Computed values

Formula; Space group; Case; Functional; Work function [eV]
(013)-oriented Li3Cd2In3 surface; Immm; -; r²SCAN+rVV10; 3.41
(0001)-oriented Th2Zn2Te surface; R-3m; -; r²SCAN+rVV10; 4.34
(011)-oriented V4Si2C surface; Pbam; -; r²SCAN; 3.73
(001)-oriented Pd5B surface; C2/m; -; r²SCAN; 4.90
(001)-oriented BiPd2O4 surface; P-1; -; r²SCAN; 4.42
(100)-oriented Ta2NiAs surface; P21/m; spin-unpolarized; r²SCAN; 4.37
(001)-oriented La5As4Br surface; I4/m; -; r²SCAN+rVV10; 2.75
La3In4Ge; I4/mcm; (310) surface; r²SCAN+rVV10; 3.55
(110)-oriented BaRh2Ga3 surface; Cmcm; -; r²SCAN; 2.89
(121)-oriented CaZn2 surface; Imma; -; r²SCAN; 3.34
(011)-oriented TaPt3 surface; Pmmn; -; r²SCAN; 5.26
(111)-oriented La4O surface; Pm-3m; -; r²SCAN+rVV10; 3.38